DFT results

KBaGa (space group #164) by DFT (PBEsol) -> net magnetic moment μ 0.00 μB/atom
ScGaO3 (space group P63cm) by hybrid DFT (HSE06) -> net magnetic moment μ 0.00 μB/atom
BeTe (space group Fm-3m) by DFT (r2SCAN) -> net magnetic moment μ 0.00 μB/atom
MgZr₄N₅ (space group #12) by DFT (r2SCAN) -> net magnetic moment μ 0.00 μB/atom
Ba5Nb3O13 (space group P63/m) by DFT (r2SCAN) -> net magnetic moment μ 0.00 μB/atom
MgCu₂ (space group #63) by r2SCAN+rVV10 -> net magnetic moment μ 0.00 μB/atom
Tb₃As₂S (space group #12) by r2SCAN+rVV10 (remark: 4f moments left out) -> net magnetic moment μ 0.00 μB/atom
Cu₂CdGeTe₃S (space group #8) by DFT (r2SCAN) -> net magnetic moment μ 0.00 μB/atom
Pr2CF2 (space group P-3m1) by rev-vdW-DF2 (remark: 4f moments left out) -> net magnetic moment μ 0.00 μB/atom
ilmenite CdTiO₃ by HSE06+D3 -> net magnetic moment μ 0.00 μB/atom
Rh7Pd (space group Fm-3m) by DFT (r2SCAN) -> net magnetic moment μ 0.00 μB/atom
Cu₂ZnSnTeSe₃ (space group #8) by DFT (r2SCAN) -> net magnetic moment μ 0.00 μB/atom
OsAs12O20 (space group I23) by DFT (r2SCAN) -> net magnetic moment μ 0.00 μB/atom
ZnSnAsP (space group #9) by r2SCAN+rVV10 -> net magnetic moment μ 0.00 μB/atom
Y₃RuAl₃Si₂ (space group #189) by DFT (r2SCAN) -> net magnetic moment μ 0.00 μB/atom
InV₃O₉ (space group #15) by r2SCAN+U -> net magnetic moment μ 0.00 μB/atom
K₂SnO₃ (space group #62) by DFT (r2SCAN) -> net magnetic moment μ 0.00 μB/atom
Mg3ZnO4 (space group I4/mmm) by DFT (r2SCAN) -> net magnetic moment μ 0.00 μB/atom
CaAl₂O₄-II by DFT (PBEsol) -> net magnetic moment μ 0.00 μB/atom
Y₂PtSe (space group #63) by DFT (r2SCAN) -> net magnetic moment μ 0.00 μB/atom
CsNiFeF₆ (space group #74) by r2SCAN+U -> net magnetic moment μ 0.33 μB/atom
Y₅GaS₄ (space group #87) by DFT (r2SCAN) -> net magnetic moment μ 0.00 μB/atom
Ti₇Ge₃O₂₀ (space group #65) by DFT (r2SCAN) -> net magnetic moment μ 0.00 μB/atom
Na₂MgSiO₄ (space group #7) by hybrid DFT (HSE06) -> net magnetic moment μ 0.00 μB/atom